First-principles data

* amorphous InGaZnO4 of low density (5.24 g/cm³), Ga atom (bonded to 4 O; 3.88 Å from the defect) at an O vacancy holding one H (charge +1; as H on metal; the missing O was bonded to 2 In and 1 Zn; nearest metals In at 2.0 Å, In at 2.1 Å, Zn at 2.2 Å, Zn at 3.1 Å and Ga at 3.2 Å): LAK on r²SCAN geometries (remark: such values missed their lab check; a learned potential made the glass; the sign means little, as η is near 1) C_Q (e²qQ/h) of ⁷¹Ga 19.7 MHz